Calculated properties

| formula | symmetry | case | theory | result |
|---|---|---|---|---|
| ferroelectric orthorhombic HfO2 | - | +1% axial strain along [100] at fixed cross-section | r²SCAN | mean distance to the nearest neighbour 2.061 Å; shortest distance from O to its first shell of neighbours 2.033 Å; longest distance from O to its first shell of neighbours 2.277 Å |
| V3MoSi2 | Fmm2 | at the lattice parameters of Ta3MoSi2 | r²SCAN | mean distance to the nearest neighbour 2.578 Å; mean distance from the V site to its 15 nearest neighbours 2.990 Å |